Simulation summary

gaseous GeH2(NH3) (name: amminedihydridogermanium) was studied in G0W0@ωB97X-D3(BJ)//ωB97X-D3(BJ) (remark: not checked against measurements), where its binding energy of occupied level 6 (counted from the highest, with levels of like energy grouped) equals 29.6 eV. Within G0W0@ωB97X-D3(BJ)//ωB97X-D3(BJ), gaseous ClO3F (name: fluorotrioxochlorine) (remark: not checked against measurements) is found to have a binding energy of occupied level 6 (counted from the highest, with levels of like energy grouped) of 20.2 eV, a binding energy of occupied level 7 (counted from the highest, with levels of like energy grouped) of 21.6 eV, a binding energy of occupied level 8 (counted from the highest, with levels of like energy grouped) of 24.3 eV, a binding energy of occupied level 9 (counted from the highest, with levels of like energy grouped) of 35.3 eV and a binding energy of occupied level 10 (counted from the highest, with levels of like energy grouped) of 38.4 eV.